Calculated properties

1. AgSbF4 (space group P4/mmm): PET-MAD-S 1.6 (machine-learned potential) bulk modulus 86 GPa
2. monoclinic InVO4 (space group C2/m), C substituting for O (site 4 of 5), 1 in 16: mBEEF net spin moment of the cell 2 μB
3. NbRh3 (space group Pm-3m), Na substituting for Nb, 25% Na: SCAN density of states within about 0.4 eV of the Fermi level 0.805 states/eV per atom
4. TaWS2Se2 (space group R3m), V_W (q = 0) center, 24-atom supercell, referenced to the pure elements: r²SCAN (remark: doubtful: it includes the strain energy of another functional's geometry) formation energy 5.2 eV